With GGA-PBEsol, we obtain for B2HfTi (space group Pmn21) a density of states within about 0.2 eV of the Fermi level of 0.508 states/eV per atom, a shear modulus (Hill average) of 179.9 GPa and a Young's modulus (Hill average) of 419.2 GPa.
With r2SCAN+rVV10, we obtain for a free-standing 2D crystal of Se4SnV (space group P2/m) (2 monolayers) a magnetic moment of 0.18 μB/atom.
Calculations on Cu3Sn (space group P63/mmc) with GGA-PBEsol yield a lattice constant a of 5.492 Å, a lattice constant c of 4.238 Å, a density of 9.281 g/cm³, a mean distance to the nearest neighbour of 2.602 Å and a shortest distance between two atoms of 2.566 Å. Experiment gives Cu3Sn (orthorhombic Cu3Ti type, Pmmn) a density of 8.9 g/cm³.
With LDA, we obtain for Ba2O6TiZr (space group Fm-3m) a formation energy of -3.59 eV/atom.